First-principles data

MgCdZnSe3 (space group P6_3mc) was studied in MACE-MPA-0 (machine-learned potential), where its formation energy equals -0.86 eV per atom. Within BEEF-vdW, a neutral As vacancy in CaGa2As2O7 (space group R32) (36-atom supercell, referenced to the pure elements) (remark: doubtful: it includes the strain energy of another functional's geometry) is found to have a formation energy of 6.90 eV. Within v2-sregTM, the Co2Hf3Si4(110) surface (space group C2/m) (14.2 Å thick film) is found to have a work function of 3.88 eV. The (110) surface of ScPdAuZn (space group F-43m) (9.0 Å film) was studied in HISS+SOC, where its work function equals 4.16 eV. Within HSEsol, Ca2TaPt3Ge4 (space group P-4m2) is found to have a density of states within about 0.4 eV of the Fermi level of 0.312 states/eV per atom. The (100) surface of Cs2TeCl4Br2 (space group I4/mmm) (7.5 Å film) was studied in PBEsol, where its ionization potential equals 6.40 eV. Within HSE06, neutral interstitial N in Zr6RhAs2 (space group P31m) (27-atom host supercell) is found to have a density of states within about 0.4 eV of the Fermi level of 0.488 states/eV per atom. Within r2SCAN, MnAu2Sn6 (space group Immm) is found to have a theoretical band gap of 0.00 eV. the La6CN2(110) surface (space group P-1) (12.4 Å thick film) was studied in HSE06 (remark: doubtful: the cells may differ in a second way, such as a distortion that only some of them made, so their differences needn't come from the stated change), where its density of states within about 0.2 eV of the Fermi level equals 0.893 states/eV per atom. Sc substituting for Mo (next to 5 Se and 1 Te) in NbMo3Se7Te (space group P1) (1 out of 6) was studied in rVV10, where its substitution energy equals -0.42 eV. Within HISS, Ca4Mg (space group P-42_1c) is found to have a density of states within about 0.2 eV of the Fermi level of 0.797 states/eV per atom. H substituting for O (3-fold site) in a sheet of PdSeO3 (1 in 18) was studied in vdW-DF-C09, where its theoretical gap between filled and empty levels equals 0.000 eV. Cs3TlK4S4 (space group Pm) was studied in PBEsol (remark: doubtful: the cell and its end members may not have kept one structure), where its energy of mixing from CsKS and TlKS in the Pnma structure equals 19.63 meV/atom. Bi5S7 (space group C2/m) was studied in SG4, where its density of states within about 0.4 eV of the Fermi level equals 0.299 states/eV per atom. A neutral Cl vacancy (site 2 of 2) in KNa2LaCl6 (space group R3) (30-atom supercell, referenced to the pure elements) was studied in r2SCAN, where its formation energy equals 4.65 eV. the Cd2SeTe(010) surface (space group Pmc2_1) (7.7 Å thick film) was studied in HSE12s+SOC, where its ionization potential equals 5.71 eV.